Computed values

amorphous InGaZnO4 of low density (4.75 g/cm³), O atom (bonded to 2 Ga and 1 Zn; 2.83 Å from the defect) at interstitial H (charge -1; as H on metal; nearest metals In at 1.8 Å, Ga at 2.8 Å, In at 3.1 Å, In at 3.1 Å and Zn at 3.2 Å) | HSE06 on r2SCAN geometries (remark: such values missed their lab check; a learned potential made the glass; usually not the lowest form at this charge) | ¹⁷O quadrupole coupling constant (C_Q) 5.64 MHz